First-principles data

Within DD-PBE0 on HSE06 geometries, the Y-La pair (Y_{Zr}–La_{Zr}) in monoclinic ZrO2 [P2_1/c, no. 14] (charge -1, spin 1/2, about C1 symmetry, nucleus: Zr with 7 O at 2.02 to 2.37 Å, 2.08 Å from the atom with the most spin) (remark: this charge is never the stable one; the isotropic part is numerically unsure by about 3 MHz; the isotropic part lacks core polarization) is found to have an isotropic component of the ⁹¹Zr hyperfine tensor of 14.7 MHz.